titanium-doped HfO$_2$, monoclinic P21/c polymorph, 12.5% cation-site doping, lattice-matched to the polar phase's (001) plane under +2% biaxial strain, own minimum-energy orientation, cation disorder from a single Hf$_{28}$Ti$_4$O$_{64}$ SQS by HSE06 on r2SCAN+rVV10 geometries (remark: not checked against measurements) -> computed band gap (counting any defect levels) 4.6 eV
ordered AlSb$_{0.75}$As$_{0.25}$ (P-43m), Sb-site Te, ordered alloy by DD-RSH-CAM (remark: this method missed its lab check) -> most positive stable charge 1 e, minimum stable charge state 0.00 e
CoCp2 adsorbed on W(110), with half a layer of O in threefold hollows (2×1), molecular adsorption, coverage 0.88 nm⁻² by r2SCAN+rVV10 -> substrate deformation energy E$_{def}$,sub 0.03 eV, molecular deformation energy on adsorption 0.13 eV, interaction energy of the deformed adsorbate and surface -1.49 eV, E$_c$^nl contribution to E$_{ads}$ -0.57 eV
Si$_3$H$_8$* → SiH$_3$SiH$_2$* + SiH$_3$* on I-precovered, Si-terminated NbSi$_2$(10-12) (5.2 I/nm²), in-plane cell area 1.53 nm² by r2SCAN+rVV10//rev-vdW-DF2 (remark: the same calculation in rev-vdW-DF2 missed its lab check on clean surfaces' barriers; the layer rearranges into a higher form than its reference, and a lower one may exist; an adsorbed state may be short-lived; DFT didn't follow the whole path) -> activation barrier for the back reaction starting from separately adsorbed products 1.98 eV
monoclinic HfO$_2$ (P2$_1$/c), Hf-site Sn neighboring O-site C, O site, CN = 3 (Hf), d$_{avg}$ = 2.08 Å, M = 0 μB (q = +2), 1 μB (q = +1), metastable at q = +1 by r2SCAN (remark: it has rearranged away from the named sites; one charge is never the lowest (negative U)) -> mass-weighted displacement ΔQ between charge states +2 and +1 3.85 amu^½ Å, largest atomic displacement between the +2 and +1 charge states 0.39 angstrom
reaction Ir(CH2CHCH2)(CO)3(g) → Ir(s) + 3/2 C2H2(g) + 3 CO(g) + H2(g) by CCSD(T) with measured sublimation enthalpies -> Δ$_r$H(298 K) 4.14 eV
hydroxylated β-Ga2O3(010), with 5.8 terminal OH and 5.8 bridging OH per nm², O atom (in C4H10GaO3; bonded to H and O; donating an H bond to O) of the adsorbed product of the step O-GaEt2* + O3 → O-GaEt(CH2CH2-OOOH)* (earlier: GaEt3 binds at O-H and loses Et as C2H6), coverage 0.73 per nm² by r2SCAN on r2SCAN+rVV10 geometries (remark: the product may have lower forms; less sure, as electrons probably drifted into a level that the hole pulls down) -> QTAIM charge of O in the presence of the core hole, including the hole's charge -0.38 e, extra electrons in the adsorbate's Bader volumes with the core hole relative to the ground state (overestimate of charge transfer) 0.18
[Cu(C$_6$H$_5$O)(H$_2$O)$_5$]⁺ + e⁻ ⇌ [Cu(C$_6$H$_5$O)(H$_2$O)$_2$] + 3 H$_2$O couple in water, ligand, in any protonation state: phenolate by r2SCAN-D4/SMD//B3LYP-D4 with 12 explicit outer waters (remark: the method's mean absolute error on like measurements is 0.30 V) -> standard-state reduction potential referenced to SHE -0.07 V